Computed values

With B3LYP-D4/C-PCM with 12 explicit outer waters, we obtain for [Cu(CH5N)(H2O)5]2+ in water (octahedral, doublet, ligand bound by 1 amine N; ligand, in any protonation state: methylamine) an avg. d(Cu–N_amine) of 2.009 Å, a ⟨r(Cu–OH2)⟩ of 2.219 Å, a number of hydrogen bonds donated to outer-sphere water molecules of 10 and a no. of H-bonds accepted from outer H₂O of 4. With B3LYP-D4/C-PCM with 12 explicit outer waters, we obtain for [Cu(C2H4NO2)(OH)]⁻(aq) (linear, singlet, ligand bound by 1 amine N; ligand, in any protonation state: glycinate) an avg. d(Cu–N_amine) of 1.942 Å, an average copper–hydroxide bond distance of 1.876 Å, a number of hydrogen bonds donated to outer-sphere water molecules of 1 and a no. of H-bonds accepted from outer H₂O of 6.